Computed values

Calculations on an orthorhombic Ti₅Nb(0 1 0) slab (Amm2, orthorhombic) (film 8.2 angstroms in thickness) with DFT (r2SCAN) yield a density of states within about 0.2 eV of the Fermi level of 1.349 states/eV per atom.
Calculations on trigonal PdSeS (P3m1, trigonal) with DFT (r2SCAN) yield a density of states within about 0.2 eV of the Fermi level of 0.337 states/eV per atom and a mean Fermi velocity of 4.745 10⁵ m/s.
Calculations on a free-standing 2D crystal of orthorhombic TaWS₄ (Pmmn, orthorhombic) (3 layers thick) with HSE06+D3(BJ) yield a density of states within about 0.2 eV of the Fermi level of 0.268 states/eV per atom.
With DFT (LDA), we obtain for tetragonal Y₅Ru₄Ga (P4/mmm, tetragonal) (remark: doubtful) a density of states within about 0.2 eV of the Fermi level of 0.749 states/eV per atom.
Calculations on a cubic ScPtAgZn(1 1 0) slab (F-43m, cubic) (film 9.0 angstroms in thickness) with hybrid DFT (HSE06) (remark: doubtful) yield a density of states within about 0.2 eV of the Fermi level of 0.349 states/eV per atom.
With DFT (r2SCAN), we obtain for a (11-20)-oriented film of BaLaPd₂Ga₂ (thickness ≈ 9 Å, Pb substituted for the outermost Ga) a density of states within about 0.2 eV of the Fermi level of 0.595 states/eV per atom.
Calculations on a cubic IrGe₂(1 1 0) slab (Fm-3m, cubic) (film 12.5 angstroms in thickness) with r²SCAN+SOC (remark: doubtful) yield a density of states within about 0.2 eV of the Fermi level of 0.376 states/eV per atom.
With N12, we obtain for SrMgAg2In2 (P-3m1) a density of states within about 0.2 eV of the Fermi level of 0.434 states/eV per atom.
Calculations on the (10-11) surface of LaAl2C2 (P-3m1) (5.5 Å film) with DFT-PBEsol yield a density of states within about 0.2 eV of the Fermi level of 0.423 states/eV per atom.
With DFT (r2SCAN), we obtain for hexagonal Mg₃La₃Pd₂In (P-62m, hexagonal) a density of states within about 0.2 eV of the Fermi level of 0.585 states/eV per atom.
Calculations on an α-Sr₂VO₄(1 0 0) slab (film 5.7 angstroms in thickness) with DFT-PBEsol yield a density of states within about 0.2 eV of the Fermi level of 0.382 states/eV per atom, a spin polarisation near the Fermi level of 67.52 % and a largest spin moment on one atom of 1.184 μB.
Calculations on the (100) surface of MgLaRhSi2 (I-4m2) (10.3 Å film) with r²SCAN+SOC yield a density of states within about 0.2 eV of the Fermi level of 0.564 states/eV per atom.
With DFT-PBEsol, we obtain for a tetragonal Sc₂AgGa(1 1 0) slab (P4/mmm, tetragonal) (film 4.7 angstroms in thickness) a density of states within about 0.2 eV of the Fermi level of 1.299 states/eV per atom.
With DFT-PBEsol, we obtain for the (110) surface of Ti4AgZn (P4/mmm) (8.3 Å film) a density of states within about 0.2 eV of the Fermi level of 1.602 states/eV per atom.
With r²SCAN+SOC, we obtain for a tetragonal La₂Au₂Ga(1 0 0) slab (P4/mbm, tetragonal) (film 3.9 angstroms in thickness) a density of states within about 0.2 eV of the Fermi level of 0.854 states/eV per atom.
With optB88-vdW, we obtain for a hexagonal Sc₂RhGa₃(10-10) slab (P6₃/mmc, hexagonal) (film 9.1 angstroms in thickness) a density of states within about 0.2 eV of the Fermi level of 0.590 states/eV per atom.